{"compound": "LiMn4Ir2Pt4Cu", "space_group": "P4/mmm", "method": "r2SCAN", "E_form [eV/atom]": -0.39}